DFT results

| crystal | space group | case | method | remark | result |
|---|---|---|---|---|---|
| organosilicate glass (SiCOH) with 25% of its bridges as Si-CH2-Si (Si32C16O48H32 model) | - | reaction Si-O + NH3 → Si-NH2 + H-O of one molecule with one Si-O bond, mean value for 3 representative bonds | rev-vdW-DF2 on r2SCAN+rVV10 geometries | the same calculation in r2SCAN+rVV10 missed its lab check on reaction energies; the glass is a bond-switching model | ΔE_rxn (vs. free molecule + empty glass, negative = favourable) 1.22 eV |
| acetylacetone (enol) adsorbed on 4H-SiC(0001), with one H on each top Si atom | - | non-dissociative adsorption, θ = 1.02 nm⁻² | r2SCAN+rVV10 | - | net QTAIM charge of the adsorbate -0.02 e; adsorption-induced vacuum level shift -0.20 eV |
| reaction Al(Me-amd)* → Al* + Me-amd* on Al/Ni-terminated NiAl(110) | - | Me-amd: N,N'-dimethylacetamidinate | r2SCAN+rVV10//rev-vdW-DF2 | this method puts whole depositions too far uphill | reaction energy with each species adsorbed separately 1.29 eV |
| amorphous InGaZnO4 of low density (5.53 g/cm³) | - | 11 O atoms (those within 4 Å of the defect) at an O vacancy holding one H (charge +1; as H on metal; the missing O was bonded to 1 In and 2 Ga; nearest metals Ga at 1.7 Å, In at 2.2 Å, Ga at 2.5 Å, Zn at 3.0 Å and Ga at 3.5 Å) | r²SCAN | not checked against measurements; a learned potential made the glass; without the cell's charged background, about 0.2 eV higher per unit of positive charge | mean O 1s binding energy shift in the initial-state approximation, relative to the same atoms without the defect 0.09 eV |
| uncovered (110) face of tungsten | - | C atom (in C8H10O2Ru; bonded to O and Ru, and to 3 W of the surface; C-O 1.38 Å, C-Ru 2.10 Å, C-surface W 2.05 to 2.33 Å) of reacted tricarbonyl(2,3-dimethylbutadiene)ruthenium (split into C8H10O2Ru (on W) and CO (on W)), at a coverage of 0.88/nm² | r2SCAN+rVV10 | other products may be lower | vertical offset Δz from the highest non-H atom of the pre-adsorption surface 1.4 Å |
| beta-Ga2O3 | - | nickel substituting for gallium, 4i Wyckoff site, 6 O neighbours, mean distance 2.00 Å | r²SCAN | - | shortest Ni–O bond length, q = +1 1.88 Å; off-center displacement of Ni (charge state +1) 0.08 Å; shortest Ni–O bond length, q = 0 1.87 Å; off-center displacement of Ni (charge state 0) 0.06 Å; shortest Ni–O bond length, q = -1 1.99 Å; off-center displacement of Ni (charge state -1) 0.05 Å |
| clean (111) facet of Cu | - | reaction Ru(tmm)(CO)3 → Ru(tmm)(CO)2* + CO* (Ru(tmm)(CO)3 = tricarbonyl(trimethylenemethane)ruthenium) at a full inhibitor layer of methanethiol (bound by MeSH → CH3S* + ½ H2; 6.1 per nm²), less one molecule per cell,, surface cell area 1.48 nm² | rev-vdW-DF2//r2SCAN+rVV10 | not checked against measurements; a spectator ligand has slipped on or left its metal; an unconfirmed saddle; the inhibitors move aside, over an unknown barrier; the top may be a constrained point on the way into the layer | TS energy relative to separated reactants 1.29 eV; energy barrier with respect to the adsorbed state 2.00 eV; TS energy on the inhibited surface relative to that on the uninhibited surface, each at its best site 1.36 eV |
| B2 Re1 Ti2 | P4/mbm, No. 127 | crystal structure from r2SCAN | GGA-PBEsol | - | v_F (Fermi-surface average) 5.67 ×10⁵ m/s |
| the gas-phase dissociative electron attachment e⁻ + Ca(O2CH)2 → Ca(O2CH)⁻ + O2CH | - | - | B2GP-PLYP-D3(BJ)//ωB97X-D3(BJ) | not checked against measurements | reaction threshold energy from thermochemistry at 0 K 5.13 eV |
| polar orthorhombic (Pca21) HfO2 with Yb on 6.25% of the cation sites and compensating vacancies on 1.56% of the O sites | - | stress-free, one quasi-random Hf30Yb2O63 cell | GGA-PBEsol | not checked against measurements | bulk modulus (Voigt–Reuss–Hill average) 215 GPa; Hill average of the shear modulus, μ_H 105 GPa |
| ferroelectric orthorhombic ZrO2 | - | phosphorus substituting for zirconium | r2SCAN with HSE06 band edges | such peaks were too low in GaN; this method missed its lab check on levels | luminescence band maximum for radiative capture of a hole by the defect with charge -1 1.73 eV |
| Ni1 Si1 | Pnma, No. 62 | In impurity, chemical-potential range limited by precipitation of the pure elements or by vacancies forming spontaneously, without other compounds as competing phases | RPBE on r2SCAN geometries | the same calculation in r2SCAN missed its lab check; this route is in doubt | equilibrium activation energy for diffusion by the Si vacancy mechanism, relative to its most stable site (Ni-rich limit) 1.75 eV; Q (V_Si mechanism, equilibrium, Si-rich, from the most stable site) 2.68 eV |